First-principles data

Q: What does CCSD(T)//PBE0-D3(BJ) give for the gas-phase reaction BCl2 → BCl + Cl (remark: not checked against measurements)?
A: The bond-breaking enthalpy at 298 K is 320.1 kJ/mol.

Q: What does ωB97M-V//PBE0-D3(BJ) give for the gas-phase reaction SnMe2(OMe)2 → SnMe2(OMe) + OMe (remark: not checked against measurements)?
A: The bond-breaking enthalpy at 298 K is 332.8 kJ/mol, the reaction free energy at 298 K and 1 bar is 281 kJ/mol, the reaction free energy at 500 K and 1 bar is 244 kJ/mol and the reaction free energy at 700 K and 1 bar is 207 kJ/mol.